First-principles data

orthorhombic silicon diselenide, +1.5% biaxial strain in (001), no Poisson relaxation / r²SCAN+D3(BJ) / min. optical phonon freq. at Γ (imag. as negative) 46.52 cm⁻¹
Fe₂IrNi₅ (space group I4/mmm, tetragonal), pressurized to 8 GPa / optB88-vdW / net magnetic moment μ 1.15 μB per atom
RuPt3Ni4Si8 (space group Pm) / GGA-PBE / electronic density of states near the Fermi level (within about 0.4 eV) 0.319 states/eV per atom
KLiWCl6 (space group F-43m) / GGA-PBEsol / lattice parameter a 9.533 Å / density 3.393 g/cm^3 / avg. NN distance rNN 2.576 Å